compound; symmetry; system; method; volume per atom [Å³ per atom]
Ni3Si; Pm-3m; -; HSE06; 10
Sc3InN4; Pmmm; +2.4% biaxial strain in the (010) plane; PBEsol; 12